{"compound": "Sc8In", "space_group": "I4/mmm", "method": "r²SCAN", "mean Bader basin volume (Sc) [Å³]": 21.1, "mean Bader basin volume (In) [Å³]": 40.8}
{"compound": "V2O2F3", "space_group": "P-1", "method": "r2SCAN+U", "mean Bader charge (V) [e]": 2.19, "mean Bader charge (O) [e]": -1.12, "mean Bader charge (F) [e]": -0.72}
{"compound": "Ca2La6CoRu", "space_group": "Fm-3m", "method": "r²SCAN", "energy of formation [eV per atom]": -0.07}
{"compound": "SrCa2InN", "space_group": "P4/mmm", "method": "r2SCAN+rVV10", "unscreened plasma energy of free electrons [eV]": 2.52, "lowest plasmon [eV]": 4.88, "width of clear window above plasmon [eV]": 0.00, "sunlight absorbed by an opaque piece [%]": 63, "daylight through a 10 nm film [%]": 56, "mean interband ε2 from 800 to 2500 nm": 10}
{"compound": "Sr5YS6", "space_group": "C2/m", "method": "r2SCAN+rVV10", "reflectance (450 nm) [%]": 12, "reflectance (550 nm) [%]": 9, "reflectance (633 nm) [%]": 7, "reflectance (650 nm) [%]": 6}
{"compound": "La2PdSi", "space_group": "Amm2", "method": "r²SCAN", "interband ε2 (0.5 eV)": 52, "interband ε2 (0.75 eV)": 50, "interband ε2 (1 eV)": 35, "interband ε2 (1.25 eV)": 30, "interband ε2 (1.5 eV)": 24, "interband ε2 (2 eV)": 16}
{"compound": "Na3ScCr2S6", "space_group": "C2/m", "method": "r²SCAN", "distance to the next valence band of its spin [eV]": 0.00}
{"compound": "InAsSe3", "space_group": "C2/m", "method": "r2SCAN+rVV10", "shear modulus [GPa]": 6.9, "Young's modulus [GPa]": 18.6, "Poisson ratio": 0.35, "density [g/cm³]": 4.83, "hydrostatic bulk modulus [GPa]": 16.3, "universal anisotropy index": 34}
{"compound": "Rb2Pb(CO3)2", "space_group": "R-3m", "method": "r²SCAN", "field gradient Vzz (C) [×10²¹ V/m²]": 2.94, "field gradient's asymmetry (C)": 0.00, "field gradient Vzz (O) [×10²¹ V/m²]": -12.9, "field gradient's asymmetry (O)": 0.93, "quadrupole coupling size (O) [MHz]": 7.96, "highest NQR line (O) [MHz]": 2.13}
{"compound": "Mg4Pt3Ag", "space_group": "R-3m", "method": "r²SCAN", "elastic constant (C11) [GPa]": 189, "elastic constant (C12) [GPa]": 88.9, "elastic constant (C13) [GPa]": 64.9, "elastic constant (C33) [GPa]": 210, "elastic constant (C44) [GPa]": 24.9, "elastic constant (C14) [GPa]": -32.9}
{"compound": "Mn2CoPtN", "space_group": "P4/mmm", "method": "r²SCAN", "largest spin moment within a sphere [μB]": 3.22}
{"compound": "Zr4MnGa3", "space_group": "Pmm2", "method": "r²SCAN", "nearest neighbours (Ga–Ga) [Å]": 2.52, "nearest neighbours (Mn–Ga) [Å]": 2.55, "nearest neighbours (Zr–Ga) [Å]": 2.81, "nearest neighbours (Zr–Mn) [Å]": 2.81}